When SrNi2Ge2 in I4/mmm is calculated with r2SCAN meta-GGA, the resistivity from phonons at 300 K (in the basal plane) is 42.84 μΩ cm, the resistivity from phonons at 300 K (along c) is 42.63 μΩ cm, the electron-phonon coupling constant λ is 0.904 and the electrons' mean free path at 300 K is 3.144 nm.

When CoNi2Si6 in No. 164 is calculated with r2SCAN meta-GGA, the resistivity from phonons at 300 K (in the basal plane) is 6.088 μΩ cm, the resistivity from phonons at 300 K (along c) is 7.379 μΩ cm, the electron-phonon coupling constant λ is 0.170 and the electrons' mean free path at 300 K is 31.80 nm.

In experiments on unstrained Au (Fm-3m), the resistivity is 2.4 μΩ cm (bulk value), the resistivity is 2.35 μΩ cm (bulk) and the electron–phonon coupling constant is 0.13 (femtosecond pump-probe reflectivity). When fcc Au (+1.5% biaxial strain in the (111) plane) is calculated with GGA-PBEsol, the resistivity from phonons at 300 K (in the basal plane) is 2.607 μΩ cm, the resistivity from phonons at 300 K (along c) is 2.380 μΩ cm, the electron-phonon coupling constant λ is 0.176 and the electrons' mean free path at 300 K is 34.66 nm.

When B4N3P in No. 156 is calculated with r2SCAN meta-GGA (remark: doubtful), the resistivity from phonons at 300 K (in the basal plane) is 45.96 μΩ cm, the resistivity from phonons at 300 K (along c) is 74.62 μΩ cm, the electron-phonon coupling constant λ is 0.197 and the electrons' mean free path at 300 K is 18.60 nm.

Experimentally, Ti2S (Pnnm) has a resistivity of 300 μΩ cm (293 K). When Ti2S in P63/mmc is calculated with GGA-PBEsol (remark: doubtful), the resistivity from phonons at 300 K (in the basal plane) is 85.51 μΩ cm, the resistivity from phonons at 300 K (along c) is 131.4 μΩ cm, the electron-phonon coupling constant λ is 0.308 and the electrons' mean free path at 300 K is 2.917 nm.

When Sc2PSe in No. 123 is calculated with r2SCAN meta-GGA, the resistivity from phonons at 300 K (in the basal plane) is 18.46 μΩ cm, the resistivity from phonons at 300 K (along c) is 17.82 μΩ cm, the electron-phonon coupling constant λ is 0.305 and the electrons' mean free path at 300 K is 8.242 nm.

We ran r2SCAN meta-GGA on ZnGeAs2 in No. 160 (remark: doubtful) and found that its resistivity from phonons at 300 K (in the basal plane) is 59.87 μΩ cm, its resistivity from phonons at 300 K (along c) is 118.2 μΩ cm, its electron-phonon coupling constant λ is 0.171 and its electrons' mean free path at 300 K is 12.90 nm.

We ran GGA-PBEsol on Sr2Y in No. 139 and found that its resistivity from phonons at 300 K (in the basal plane) is 100.1 μΩ cm, its resistivity from phonons at 300 K (along c) is 218.2 μΩ cm, its electron-phonon coupling constant λ is 0.590 and its electrons' mean free path at 300 K is 2.004 nm.

We ran GGA-PBEsol on TiRuPdGa in No. 119 (on the lattice of ZrRuPdGa) and found that its resistivity from phonons at 300 K (in the basal plane) is 154.4 μΩ cm, its resistivity from phonons at 300 K (along c) is 10.15 μΩ cm, its electron-phonon coupling constant λ is 0.328 and its electrons' mean free path at 300 K is 6.222 nm.

We ran GGA-PBEsol on TaSn in No. 191 and found that its resistivity from phonons at 300 K (in the basal plane) is 28.38 μΩ cm, its resistivity from phonons at 300 K (along c) is 94.25 μΩ cm, its electron-phonon coupling constant λ is 0.374 and its electrons' mean free path at 300 K is 5.887 nm.

When W3N in No. 182 is calculated with r2SCAN meta-GGA, the resistivity from phonons at 300 K (in the basal plane) is 55.94 μΩ cm, the resistivity from phonons at 300 K (along c) is 48.23 μΩ cm, the electron-phonon coupling constant λ is 0.883 and the electrons' mean free path at 300 K is 2.511 nm.

We ran r2SCAN meta-GGA on Ta4AuC2P in No. 187 and found that its resistivity from phonons at 300 K (in the basal plane) is 26.90 μΩ cm, its resistivity from phonons at 300 K (along c) is 48.21 μΩ cm, its electron-phonon coupling constant λ is 0.482 and its electrons' mean free path at 300 K is 5.321 nm.

In experiments on unstrained Ag (Fm-3m), the resistivity is 1.6 μΩ cm (bulk), the resistivity is 1.59 μΩ cm (bulk) and the electron–phonon coupling constant is 0.1 (point-contact (transport-like) lambda, free-electron model, point-contact spectroscopy). When 3C-Ag (+3% biaxial strain in the (111) plane, other dimensions held) is calculated with GGA-PBEsol, the resistivity from phonons at 300 K (in the basal plane) is 2.154 μΩ cm, the resistivity from phonons at 300 K (along c) is 2.045 μΩ cm, the electron-phonon coupling constant λ is 0.157 and the electrons' mean free path at 300 K is 42.16 nm.

We ran r2SCAN meta-GGA on HfGaAl2 in No. 123 and found that its resistivity from phonons at 300 K (in the basal plane) is 10.81 μΩ cm, its resistivity from phonons at 300 K (along c) is 10.58 μΩ cm, its electron-phonon coupling constant λ is 0.510 and its electrons' mean free path at 300 K is 8.533 nm.

We ran r2SCAN meta-GGA on Pt3Rh in P63/mmc and found that its resistivity from phonons at 300 K (in the basal plane) is 25.95 μΩ cm, its resistivity from phonons at 300 K (along c) is 33.93 μΩ cm, its electron-phonon coupling constant λ is 1.050 and its electrons' mean free path at 300 K is 2.076 nm.

When Rh3Al5 in No. 99 is calculated with r2SCAN meta-GGA, the resistivity from phonons at 300 K (in the basal plane) is 10.16 μΩ cm, the resistivity from phonons at 300 K (along c) is 24.52 μΩ cm, the electron-phonon coupling constant λ is 0.349 and the electrons' mean free path at 300 K is 9.553 nm.

When RuNiAgAl2 in No. 107 (+0.75% biaxial strain in the (001) plane) is calculated with r2SCAN meta-GGA, the resistivity from phonons at 300 K (in the basal plane) is 9.895 μΩ cm, the resistivity from phonons at 300 K (along c) is 12.68 μΩ cm, the electron-phonon coupling constant λ is 0.213 and the electrons' mean free path at 300 K is 12.75 nm.

We ran r2SCAN meta-GGA on CuNiGaAl in No. 99 and found that its resistivity from phonons at 300 K (in the basal plane) is 6.947 μΩ cm, its resistivity from phonons at 300 K (along c) is 8.551 μΩ cm, its electron-phonon coupling constant λ is 0.300 and its electrons' mean free path at 300 K is 16.66 nm.

We ran r2SCAN meta-GGA on TiWAu in No. 164 and found that its resistivity from phonons at 300 K (in the basal plane) is 64.10 μΩ cm, its resistivity from phonons at 300 K (along c) is 35.72 μΩ cm, its electron-phonon coupling constant λ is 0.624 and its electrons' mean free path at 300 K is 2.920 nm.

We ran r2SCAN meta-GGA on Ti5C2N3 in P-6m2 (remark: doubtful) and found that its resistivity from phonons at 300 K (in the basal plane) is 120.9 μΩ cm, its resistivity from phonons at 300 K (along c) is 106.9 μΩ cm, its electron-phonon coupling constant λ is 1.269 and its electrons' mean free path at 300 K is 1.282 nm.

We ran r2SCAN meta-GGA on TiRhZn in No. 164 and found that its resistivity from phonons at 300 K (in the basal plane) is 37.95 μΩ cm, its resistivity from phonons at 300 K (along c) is 53.63 μΩ cm, its electron-phonon coupling constant λ is 0.386 and its electrons' mean free path at 300 K is 5.146 nm.

We ran r2SCAN meta-GGA on Sc3NiGa2Al3 in P-62m and found that its resistivity from phonons at 300 K (in the basal plane) is 29.66 μΩ cm, its resistivity from phonons at 300 K (along c) is 31.76 μΩ cm, its electron-phonon coupling constant λ is 0.180 and its electrons' mean free path at 300 K is 10.35 nm.

We ran r2SCAN meta-GGA on D019 WIr3 in No. 194 and found that its resistivity from phonons at 300 K (in the basal plane) is 19.74 μΩ cm, its resistivity from phonons at 300 K (along c) is 15.67 μΩ cm, its electron-phonon coupling constant λ is 0.404 and its electrons' mean free path at 300 K is 6.668 nm.

We ran r2SCAN meta-GGA on Pt3Cu in No. 139 and found that its resistivity from phonons at 300 K (in the basal plane) is 21.10 μΩ cm, its resistivity from phonons at 300 K (along c) is 32.64 μΩ cm, its electron-phonon coupling constant λ is 0.571 and its electrons' mean free path at 300 K is 5.066 nm.